According to r²SCAN, K<sub>2</sub>NaIrH<sub>6</sub> [Fm-3m] has a ΔE<sub>f</sub> of -0.46 eV atom⁻¹.

At the HSE level, TaNi<sub>6</sub>Cu [P-6m2] (remark: doubtful: it includes the strain energy of another functional's geometry) shows a ΔE<sub>f</sub> of -0.03 eV atom⁻¹.

At the HSE level, Sc<sub>2</sub>AlHg [Fm-3m] shows a ΔE<sub>f</sub> of -0.47 eV atom⁻¹.

At the optB88-vdW level, Hf<sub>2</sub>NSe [R3m] shows a ΔE<sub>f</sub> of -1.43 eV atom⁻¹.